{"compound": "alpha-vanadium pentoxide", "space_group": "Pmmn", "method": "r2SCAN+U", "rigidity modulus [GPa]": 35, "Young modulus [GPa]": 88}
{"compound": "Ta3C2O", "space_group": "C2/m", "method": "r2SCAN", "rigidity modulus [GPa]": 107, "Young modulus [GPa]": 283}
{"compound": "AgIn₃P₂Te₂", "space_group": "P-4m2", "method": "r2SCAN+rVV10", "rigidity modulus [GPa]": 20, "Young modulus [GPa]": 54}
{"compound": "La₄OSn₂", "space_group": "I4/mmm", "method": "r2SCAN", "rigidity modulus [GPa]": 30, "Young modulus [GPa]": 79}
{"compound": "Pd₆PrTh", "space_group": "P4/mmm", "method": "r2SCAN", "rigidity modulus [GPa]": 59, "Young modulus [GPa]": 154}
{"compound": "Co₇Fe₃", "space_group": "C2/m", "method": "r2SCAN", "rigidity modulus [GPa]": 109, "Young modulus [GPa]": 277}
{"compound": "Nb2SbS10", "space_group": "P21212", "method": "r2SCAN+D4", "rigidity modulus [GPa]": 7, "Young modulus [GPa]": 18}
{"compound": "Gd2InSbO7", "space_group": "Imma", "method": "r2SCAN", "rigidity modulus [GPa]": 91, "Young modulus [GPa]": 233}